First-principles data

DFT (r2SCAN) run on Mg4Ti2SiGeO12 (R3) (remark: doubtful: it includes the strain energy of another functional's geometry) finished: Mg2TiGeO6–Mg2TiSiO6 mixing energy (R3 endmembers as reference) = 3.283 meV atom⁻¹